Computed values

ordered Ga0.75Al0.25Se0.625S0.375 (space group P3m1, No. 156), (0001)-plane biaxial strain: -1.5% by rev-vdW-DF2 => calculated band gap 1.15 eV